Computed values

We ran LDA on r2SCAN+rVV10 geometries on a free-standing (001) slab of polar orthorhombic (Pca21) ZrO2 with 6 cation layers (c as the polar axis, O exchanged for F on the negative surface and F⁻ adsorbed on the positive surface, 3 of each per 1×2 cell of area 53 Å²) (remark: not checked against measurements) and found that its relative energy of the parent bulk polymorph, referenced to bulk monoclinic P21/c is 40.1 meV per cation and its vacuum-level shift on going from the negatively to the positively polarised face is -0.31 eV.

We ran DFT-LDA on wurtzite-type GaN with boron substituted on 8.33% of the cation sites ((0001) layer biaxially strained by -1%, one Ga44B4N48 quasirandom cell, no configurational averaging) (remark: the same calculation in r2SCAN+rVV10 missed its lab check) and found that its high-frequency dielectric constant perpendicular to the c axis is 5.55 and its ε∞,∥ is 5.83.

We ran B2GP-PLYP-D3(BJ)//ωB97X-D3(BJ) on the gas-phase dissociation Ir(Me-amd)(cod) → Ir(cod) + Me-amd (Me-amd: N,N'-dimethylacetamidinato, cod: 1,5-cyclooctadiene) (remark: not checked against measurements) and found that its bond dissociation energy at 0 K is 5.09 eV.

When PH3/(2×1)-O/W(110) with half a monolayer of threefold-site O (adsorbed as the whole molecule, 0.88 per square nanometre) is calculated with rev-vdW-DF2 (remark: not checked against measurements; at best metastable, as a reacted form is lower in r2SCAN+rVV10), the binding energy to the surface (negative if bound) is -1.11 eV.

We ran ωB97M-V//ωB97X-D3(BJ) on gaseous NbI3 (name: niobium triiodide) and found that its Nb 4d AO contribution to the ionized MO (vertical ionization) is 70 %, its I 5p AO contribution to the ionized MO (vertical ionization) is 27 % and its root-mean-square radius of the orbital emptied on vertical ionisation is 1.8 angstrom.

We ran optB86b-vdW on a 5-layer stack of WS2 in AbA CaC AbA BaB AbA stacking (site order: bottom to top, uppercase = anion) (remark: not checked against measurements) and found that its VBM energy with the top-side vacuum level set to zero is -5.349 eV and its CBM energy referenced to the top-surface vacuum level is -4.245 eV.

When oxygen vacancy, low-density amorphous InGaZnO4, 5.24 g/cc (Δμ = 0 relative to ½O2, EF = CBM, sample 3 with 168 atoms) is calculated with HSE06 (relaxed in HSE06) (remark: a learned potential made the glass; not checked against measurements; corrected for the glass's own relaxation), the E_form (q = +2, most stable site) is 2.00 eV.

We ran RPBE-D3//r2SCAN+rVV10 on AlMe3 adsorbed on GaN(0001), with OH on three in four of the top Ga atoms and H2O on the rest (adsorbed as the whole molecule, 0.95 per square nanometre) (remark: not checked against measurements; the slab has an unscreened polarization field; counts from the monomer, though the vapour can be largely dimers; the surface is metastable, as it has a lower form; at best metastable, as a reacted form is lower in r2SCAN+rVV10) and found that its binding energy to the surface (negative if bound) is -0.96 eV.

We ran ωB97X-D3(BJ) on the MoO2Br2···HOSiH2OSiH2OH reactant complex on the gas-phase pathway to MoO2(OSiH2OSiH2OH)Br + HBr (singlet; second reactant: a molecular model of a pair of neighbouring silanols; surface modeled: silica) and found that its H-Br bond distance (bond that forms during the reaction) is 2.59 angstrom and its Mayer bond order of the H–Br bond formed in the reaction is 0.03.

When the gas-phase dissociative ionization e⁻ + acac → CH3C(O)CHCO + CH3⁺ + 2 e⁻ (parent molecule: the neutral radical of the acetylacetonato ligand) is calculated with PBE0-D3(BJ)//ωB97X-D3(BJ) (remark: not checked against measurements), the thermodynamic threshold (T = 0 K) is 11.28 eV.

We ran rev-vdW-DF2 on the reaction of gaseous MoCl5 with 13/4 SiH3Cl(g) to give solid MoSi2, 5/4 SiCl4(g), 13/4 H2(g) and 13/4 HCl(g) (remark: this method missed its lab check, putting depositions too far uphill) and found that its reaction energy from total electronic energies is -2.63 eV, its Gibbs reaction energy at 200 °C, all gases at 1 bar each is -4.32 eV, its Gibbs reaction energy at 300 °C, all gases at 1 bar each is -4.64 eV and its Gibbs reaction energy at 400 °C, all gases at 1 bar each is -4.97 eV.

We ran PBEsol with a finer k-mesh on r2SCAN+rVV10 geometries on a shorted ferroelectric capacitor of (001)-oriented ZrO2 (space group Pca2_1) with NiO2-terminated LaNiO3(001) electrodes (8 cation planes thick, cubic perovskite LaNiO3 strained to fit the film, abrupt single-domain model, polarization counted from cubic fluorite) (remark: the same calculation in HSE06 missed its lab check; the electrode is strained by up to 5.7%; an electrode reconstructed; carriers spilled into the film in r2SCAN+rVV10, so barriers and fields reflect a pinned band edge, not the interface) and found that its n-type Schottky barrier with polarisation pointing away from the interface is 3.82 eV, its electron Schottky barrier height with polarization pointing toward the interface is 3.59 eV, its hole Schottky barrier height with polarization pointing away from the interface is 0.04 eV and its hole barrier Φh at the interface with positive bound polarization charge is 0.27 eV.